## K2Ag2TiS4 [C222], neutral O interstitial, 36-atom cell, from the pure elements
HSE06 results
remark: doubtful: it includes the strain energy of another functional's geometry
formation energy: -0.56 eV

## cubic V3Ir [Fm-3m, cubic], neutral iridium vacancy (Vac_Ir), 32-atom supercell, V-rich conditions
r2SCAN+SOC results
formation energy: 2.91 eV

## tetragonal ZrTi2Pt9 [P4/mmm, tetragonal], neutral platinum vacancy (V_Pt) (site 4 of 4), 24 atoms per supercell, pure elements as reference
optB88-vdW results
remark: doubtful: it includes the strain energy of another functional's geometry
formation energy: 1.76 eV

## triclinic In3Al3P2Sb4 [P1, triclinic], neutral phosphorus vacancy (V_P) (next to 3 Al and 1 In), 24 atoms per supercell, pure elements as reference
r2SCAN results
formation energy: 3.19 eV

## tetragonal ordered Sr0.8Ca0.2Te [I4/mmm, tetragonal], neutral strontium vacancy (V_Sr) (site 2 of 2), 30 atoms per supercell, pure elements as reference
r2SCAN results
formation energy: 6.32 eV

## Hf4SnC2Bi [P-6m2], neutral Bi-on-Sn antisite, 32-atom cell, from the pure elements
MACE-MPA-0 (machine-learned potential) results
formation energy: 0.69 eV

## orthorhombic CoAl3 [Cmcm, orthorhombic], neutral cobalt vacancy (V_Co), 24-atom supercell, Al-rich conditions
HSE06 results
remark: doubtful: it includes the strain energy of another functional's geometry
formation energy: 0.49 eV

## monoclinic YCu4Ga8 [C2/m, monoclinic], neutral copper vacancy (V_Cu), 26 atoms per supercell, pure elements as reference
PBEsol results
formation energy: 0.27 eV

## ordered Hf0.75Ti0.25Se2, neutral selenium vacancy (V_Se) (site 4 of 4) in a sheet, 36 atoms per supercell, pure elements as reference
WC results
remark: doubtful: it includes the strain energy of another functional's geometry
formation energy: 2.80 eV

## monoclinic In2Al2N3P [Pm, monoclinic], neutral nitrogen-on-phosphorus antisite defect (N_P), 32 atoms per supercell, pure elements as reference
HSE06 results
remark: doubtful: it includes the strain energy of another functional's geometry
formation energy: -1.81 eV

## monoclinic Pb6Cd2SeTe7 [Pm, monoclinic], neutral lead vacancy (V_Pb) (site 1 of 6), 32 atoms per supercell, pure elements as reference
SevenNet-l3i5 (machine-learned potential) results
formation energy: 1.08 eV

## monoclinic CaNb3O8 [Cm, monoclinic], neutral niobium vacancy (V_Nb) (site 2 of 3), 36 atoms per supercell, pure elements as reference
PBEsol results
formation energy: 8.19 eV

## tetragonal Nb14VSn [P4/mmm, tetragonal], neutral niobium vacancy (Vac_Nb) (site 2 of 5), 32 atoms per supercell, pure elements as reference
HSE06 results
remark: doubtful: it includes the strain energy of another functional's geometry
formation energy: 2.44 eV

## monoclinic Rh5NiIn6 [P2/m, monoclinic], neutral indium vacancy (V_In) (next to 6 In, 1 Ni and 7 Rh), 24 atoms per supercell, pure elements as reference
PBEsol results
formation energy: 2.13 eV

## tetragonal Sr2AuZn4Al3 [P-4m2, tetragonal], neutral strontium vacancy (V_Sr), 40 atoms per supercell, pure elements as reference
PBEsol results
formation energy: 3.12 eV

## Ac2NOCl [P3m1], neutral N interstitial, 30-atom cell, from the pure elements
HSE06 results
remark: doubtful: it includes the strain energy of another functional's geometry
formation energy: 1.82 eV